We ran HSE06 at r2SCAN's lattice on the nitrogen-hydrogen pair (N_{O}–H_{i}) in cubic Y2O3 (charge 0, C1 symmetry, local vibrational mode: the highest of 3, mainly a stretch of N-H) and found that its harmonic vibrational wavenumber is 3327 cm-1.